First-principles data

At the r²SCAN level, Ca6AlN5 (space group P63/mcm) shows a band-gap shift per unit pressure of -12.7 meV/GPa, a calculated band gap volume deformation potential of 1.01 eV, a calculated dE_g^dir/d ln V of 1.64 eV and a bulk modulus (K) of 79.2 GPa.

According to r²SCAN, rhombohedral Ni4Sc3 (space group R-3) has a ρλ along the worst axis of 22.3 ×10⁻¹⁶ Ω m².

According to r2SCAN+rVV10, rhombohedral Ba3As2S8 (space group R-3m) has a CBM effective mass of 0.30 mₑ.

At the r2SCAN+rVV10 level, triclinic C4H10Cl3N2O2U (space group P-1) shows an energy above the hull (EAH) of 238 meV per atom, a cohesive energy (E_coh) of 4.35 eV atom⁻¹, a ρ_calc of 2.77 g cm⁻³ and a formation energy E_f calculated with spin–orbit coupling (SOC) of -0.736 eV atom⁻¹.

At the r²SCAN level, Pt2HfO6 (space group P-31m) shows an E_coh with spin-orbit coupling of 5.34 eV atom⁻¹.

According to r2SCAN+U, tetragonal NiCuRb2Cl6 (space group I4/mmm) has a principal component of the electric field gradient at the rubidium site of 0.71 ×10²¹ V/m², an EFG asymmetry parameter η at the Rb site of 0.00, an absolute value of the nuclear quadrupole coupling constant of rubidium of 2.28 MHz, a highest-frequency Rb NQR line of 1.14 MHz, a principal component of the electric field gradient at the copper site of -12.8 ×10²¹ V/m² and an EFG asymmetry parameter η at the Cu site of 0.00.

At the r²SCAN level, monoclinic GdNa2IO6 (space group P2_1/c) shows an average on-site plus induced spin moment μs per Gd of 7 Bohr magnetons.

At the r²SCAN level, YMg11Pd (space group C2/m) shows an interband contribution to ε2 at 0.5 eV of 114, an interband contribution to ε2 at 0.75 eV of 66, an interband contribution to ε2 at 1 eV of 37, an interband contribution to ε2 at 1.25 eV of 27, an interband contribution to ε2 at 1.5 eV of 26 and an interband contribution to ε2 at 2 eV of 20.